Computed values

RbNaV2O6 [C2/c] by r2SCAN+rVV10 -> net magnetic moment μ 0.0 μB/atom
Pt4CaAs2 [P4_2/mnm, #136] by DFT-r2SCAN -> atomic volume 17 Å3/atom
AlCoSc [R-3m, #166] by DFT-r2SCAN -> maximum local moment m_max 1.66 Bohr magnetons, saturation magnetic polarisation J_s 0.00 T, spin polarization ratio at the Fermi energy (absolute value) 0.0 %, FM stabilisation energy against the most favourable competing order -6 meV per magnetic atom
AlBa3S4Cl [Pnma, #62] by DFT-HSE06 -> calculated electronic band gap 4.2 eV